First-principles data

crystal  symmetry  theory  remark  enthalpy of formation [eV atom⁻¹]
InSc2Zr  P4/mmm  r²SCAN+SOC  doubtful: it includes the strain energy of another functional's geometry  -0.3